## GaAs(110) + 3.0 Br/nm² (adsorbed on the bare surface), 1.35 nm² cell
r²SCAN+rVV10 results
remark: a rebuilt layer, which a real surface needn't reach; from a provisional projection
mean ICOHP of the intact back bonds to As before the modification (surface Ga bonded to 1 Br of the added atoms): -5.17 eV
mean ICOHP of the intact back bonds to As after the modification (surface Ga bonded to 1 Br of the added atoms): -5.14 eV